DFT results

compound, system, method, remark, acid dissociation exponent at 25 °C
dissociation of aqueous [TiO(C2H5NO2)(H2O)4]²⁺ into [Ti(C2H5NO2)(OH)3(H2O)2]⁺ and H⁺, "ligand, in any protonation state: glycinate", DLPNO-CCSD(T)/CBS//B3LYP-D4 plus ωB97M-V/SMD solvation with no outer waters and a literature proton hydration energy, the same calculation in ωB97M-V/SMD missed its lab check; the method's mean absolute error on like measurements is 4.4 log units, 5.9